DFT results

Formula; Space group; Functional; Calculated Eg^dir [eV]
quartz-type BPO4; P3121; DFT (PBE); 7.13